Calculated properties

DFT (r2SCAN) predicts that an O vacancy in a stack of amorphous ZrO2 sandwiched between TiN(001) electrodes (in a-ZrO2, 4.1 Å from the outermost atomic plane of the electrode at interface 1, coordinated by 4 Zr, 8.6×10¹³ cm⁻²) (remark: one site in one model; includes another atom's leaving its site; the defect moves or rebonds away from this site) has an electron transfer to the electrode from the defect (QTAIM/Bader), number of electrons of 0.89 and a smallest Zr-Zr separation across the vacancy of 3.50 angstrom. RPBE//rev-vdW-DF2 predicts that O* on Ir(111) at an acac* precoverage of 3.1 nm⁻² (1.61 nm² cell, acac: acetylacetonate) (remark: the same calculation in rev-vdW-DF2 missed its lab check on clean surfaces; the layer rearranges into a lower form than its reference; the search may have missed a lower arrangement of the layer; the clean surface's cell may differ in width) has a weakening of adsorption relative to the clean surface (positive if weaker) of 0.29 eV. PBE0-D3(BJ)//ωB97X-D3(BJ) predicts that the electron-induced dipolar dissociation of gaseous TeOBr into Br⁻ and TeO⁺ (remark: not checked against measurements) has a 0 K thermochemical limit for the reaction of 8.31 eV. r²SCAN+rVV10//rev-vdW-DF2 predicts that C2H2* → CHC* + H* on Al-terminated θ-CuAl2(001) with 13.7 O/nm² preadsorbed (surface cell area 1.46 nm²) (remark: the same calculation in rev-vdW-DF2 missed its lab check on clean surfaces' barriers; the surface itself rearranges; the layer rearranges into a lower form than its reference; an adsorbed state may be short-lived; the layer has a lower arrangement that the search missed; counts from the reactant's rearranged layer; may include a further rebuilding of the surface) has an activation barrier relative to the adsorbed reactant of 2.05 eV. DFT (PBEsol) predicts that MoSi2 (I4/mmm) (C11b structure, in compression along [110], other stresses relaxed) has a true stress in compression at 0.8% strain of 3.66 GPa, a true stress in compression at 2% strain of 9.50 GPa, a true stress in compression at 4% strain of 20.1 GPa, a true stress in compression at 6% strain of 31.7 GPa, a true stress in compression at 8% strain of 44.1 GPa and a true stress in compression at 10% strain of 57.0 GPa. hybrid DFT (HSE06) gives F on O's site in amorphous In-Ga-Zn oxide (In:Ga:Zn = 1:1:2) (mean over sites, Fermi level at the conduction band minimum, against ½F2 and ½O2) (remark: a learned potential made the glass; not checked against measurements) an E^f (q = +1) of -0.65 eV. HSE06-D3(BJ)//r²SCAN+rVV10 gives the etch step (*Si)2(*SiH)SiCl + HCl(g) → (*Si)(*SiH)SiCl2 + *SiH (HCl breaking the Si-Si back bond) on Si(100)-(2×1), with one H on each dimer atom (1.18 nm² cell) (remark: not checked against measurements; other bonds change too) a reaction energy relative to the separated reactants of -0.08 eV. DFT (r2SCAN) predicts that an O atom (bonded to 2 In and 1 Ga; 2.94 Å from the defect) at an O vacancy holding two H (charge +2; as one H on metal and a hydroxyl; the missing O was bonded to 1 In, 1 Ga and 1 Zn; nearest metals Ga at 1.8 Å, In at 2.1 Å, Zn at 2.6 Å, Ga at 3.1 Å and Zn at 3.8 Å) in amorphous InGaZnO4 with a low mass density of 4.75 g cm⁻³ (remark: not checked against measurements; a learned potential made the glass; without the cell's charged background, about 0.2 eV higher per unit of positive charge; with the core hole its sign may differ) has an O 1s BE shift (initial state only) vs. mean O BE of the defect-free film of 0.47 eV and an O 1s BE shift (initial state only, same atom, defective minus pristine) of 0.39 eV. RPBE//rev-vdW-DF2 predicts that the reaction Al(EtCp)Cl* → Al(EtCp)* + Cl* on Al/Co-terminated CoAl(110) (remark: this method puts whole depositions too far uphill) has a surface reaction energy ΔE, each adsorbate in its own cell of -0.27 eV. DFT (PBEsol) predicts that pseudomorphic V/Au(100) (remark: the same calculation in r2SCAN+rVV10 missed its lab check on wetting; the program warned about an electronic state) has an E_b per atom at 1 ML vs. free atoms (positive = bound) of 4.76 eV. ωB97X-D3(BJ) gives the gas-phase oxidative addition Ir(EtCp) + HCl → IrH(EtCp)Cl a Cl–H distance in the product (broken bond) of 2.71 angstrom, a BO_Mayer(Cl–H) of the broken bond in the product of 0.00, a d(Ir–Cl) of the new bond in the product of 2.27 angstrom, a Mayer bond order (MBO) of the newly formed Ir–Cl bond in the product of 0.91, a d(Ir–H) of the new bond in the product of 1.60 angstrom and a Mayer bond order (MBO) of the newly formed Ir–H bond in the product of 0.94. DFT-LDA predicts that (La, Al) co-substituted perovskite CaTiO3 (6 La on Ca sites and 6 Al on Ti sites per 8 formula units) (one quasi-random cell, stress-free, space group Amm2, pseudocubic axes a ≤ b ≤ c, single domain at 0 K and fixed strain) (remark: the same calculation in r2SCAN+rVV10 missed its lab check; r2SCAN+rVV10 overestimates undoped CaTiO3's permittivity) has a minimum eigenvalue of the total (electronic + ionic) dielectric tensor of 24.4, an intermediate principal value of the static permittivity tensor of 35.9 and a largest principal zero-frequency dielectric constant of 37.1. harmonic transition-state theory on r²SCAN+rVV10//rev-vdW-DF2 gives the dissociation of adsorbed SiN into adsorbed N and Si on the Ni/Si-terminated NiSi(111) surface (remark: the same calculation in rev-vdW-DF2 missed its lab check on barriers; a lower minimum than the products' lies just after the saddle) a log10(k_rev/s⁻¹) at 300 °C, per site at unit coverages of 2.2. binary-encounter-Bethe (BEB) theory on Hartree-Fock orbitals with an ωB97M-V threshold gives gaseous GaHMe2 (name: hydridodimethylgallium) (remark: not checked against measurements) a total EI cross section (10 eV) of 0.0139 Å², a total EI cross section (12 eV) of 0.423 Å², a total EI cross section (15 eV) of 1.23 Å², a total EI cross section (20 eV) of 3.54 Å², a total EI cross section (30 eV) of 6.57 Å² and a total EI cross section (50 eV) of 9.02 Å². scalar-relativistic r²SCAN predicts that the isolated neutral Si–P diatomic system (different orbitals for different spins, lowest state found) has a difference between the numbers of majority- and minority-spin electrons at 1 Å of 1, a difference between the numbers of majority- and minority-spin electrons at 1.1 Å of 1, a difference between the numbers of majority- and minority-spin electrons at 1.2 Å of 1, a difference between the numbers of majority- and minority-spin electrons at 1.3 Å of 1, a difference between the numbers of majority- and minority-spin electrons at 1.4 Å of 1 and a difference between the numbers of majority- and minority-spin electrons at 1.5 Å of 1. ωB97M-V//r²SCAN+rVV10 gives the reaction AlCl3* + TMEDA(g) → AlCl3(TMEDA)* (TMEDA = tetramethylethylenediamine) at a top Al atom (originally bonded to 3 O) on pristine α-Al2O3(0001) (1.37 nm² surface cell) (remark: not checked against measurements; a state may be metastable) a ligand-uptake reaction energy of 1.24 eV. HSE06 on r²SCAN geometries gives an O atom (neighbours Ga at 1.93 Å (which has 3 O), Zn at 1.96 Å (3 O), Zn at 2.01 Å (4 O), Zn at 2.18 Å (6 O); 2.59 Å from the defect) at an O vacancy holding one H (charge 0; as H on metal; the missing O was bonded to 2 Ga and 2 Zn; nearest metals Ga at 1.8 Å, Ga at 1.8 Å, Zn at 2.3 Å, Zn at 2.3 Å and Zn at 3.5 Å) in amorphous Ga-Zn oxide (Ga:Zn = 1:1) (remark: not checked against measurements; a learned potential made the glass; this form is never the stable one in HSE06) a ¹⁷O a_iso of -74.2 MHz, a ¹⁷O HFC tensor principal value of least magnitude of -61.5 MHz, a ¹⁷O hyperfine coupling A_yy (intermediate-magnitude principal value) of -62.3 MHz and a largest-magnitude principal value of the ¹⁷O hyperfine tensor of -98.7 MHz. PBEsol on HSE06 geometries gives the P_O defect in quartz (SiO2) (#154) (charge +1, spin 1, about C1 symmetry, nucleus: Si with 3 O at 1.58 to 1.60 Å and 1 P at 2.21 Å, 2.21 Å from the atom with the most spin) (remark: the ground state is unsure) a Voronoi spin population of the atom of 0.049 electrons. rev-vdW-DF2 predicts that CH2C(CH2)NCCHN on Ni-terminated delta-Ni2Si(100) (axes b < a < c) has a Bader net charge Q_ads of -1.25 e, a work function shift on adsorption at 1 adsorbate per 1.05 nm² of -0.28 eV and an ω_max of the adsorbate (harmonic) of 3077 cm^-1. rev-vdW-DF2//r²SCAN+rVV10 gives the reaction F(g) → F(surface) on W(110) surface carrying 7.1 adsorbed fluorine atoms per nm², with no termination before adsorption (0.85 nm² surface cell) (remark: r2SCAN+rVV10 missed its lab check) an avg. reaction energy, zero to current coverage of -5.14 eV. HSE06 on r²SCAN geometries gives an In atom (bonded to 4 O; to 5 O without the defect; 2.58 Å from the defect) at an O vacancy holding one H (charge +1; as H on metal; the missing O was bonded to 4 In; nearest metals In at 2.0 Å, In at 2.5 Å, In at 2.6 Å, In at 3.0 Å and In at 3.7 Å) in amorphous In2O3 (remark: such values missed their lab check, which had only other elements; a learned potential made the glass) a QCC C_Q for In-115 of -326 MHz. ωB97M-V/C-PCM//B3LYP-D4 with no outer waters predicts that the reaction [Bi(H2O)8]³⁺ + H2PO4⁻ ⇌ [Bi(H2PO4)(H2O)7]²⁺ + H2O in aqueous solution (ligand, in any protonation state: phosphate) (remark: the same calculation in ωB97M-V/SMD missed its lab check) has a log10 of the association constant at 25 °C of 13.5. transition-state theory on ωB97M-V//PBE0-D3(BJ) gives the gas-phase reaction Y(MeCp)3 + NH3 → Y(MeCp)2(NH2) + MeCpH (remark: not checked against measurements; the saddle lies below the separated products; the barrier from the reactants' complex may be much higher) a decadic logarithm of the rate per molecule (s⁻¹) at T = 200 °C with 100 Pa of the co-reactant of -4.2, a decadic logarithm of the rate per molecule (s⁻¹) at T = 300 °C with 100 Pa of the co-reactant of -2.9 and a decadic logarithm of the rate per molecule (s⁻¹) at T = 400 °C with 100 Pa of the co-reactant of -2.0. DFT (r2SCAN) predicts that the N_i defect in monoclinic HfO2 (#14) (total magnetization (μB): 1 for q = 0, 0 for q = -1) (remark: such barriers missed their lab check, and real ones can be far lower) has a classical electron-capture energy barrier from the crossing of the configuration-coordinate curves, initial charge 0 of 0.30 eV and an activation barrier for capture of an electron at charge 0, Marcus model of 0.24 eV.